Simulation summary

Ba$_6$In$_2$Sn in Immm, orthorhombic by r2SCAN -> Sn 5s orbital occupancy per atom 1.8, occupied Sn 5s band center relative to the valence band maximum -6.45 eV, Sn 5p orbital occupancy per atom 4.1, occupied Sn 5p band center relative to the valence band maximum -1.06 eV
Sr$_2$AuIn in P2$_1$/m, monoclinic by r2SCAN -> Au 5d orbital occupancy per atom 9.8, Au 5d-band center vs. E$_F$ (occupied states) -4.55 eV, In 5s orbital occupancy per atom 1.6, In 5s-band center vs. E$_F$ (occupied states) -5.26 eV, In 5p orbital occupancy per atom 3.1, In 5p-band center vs. E$_F$ (occupied states) -1.31 eV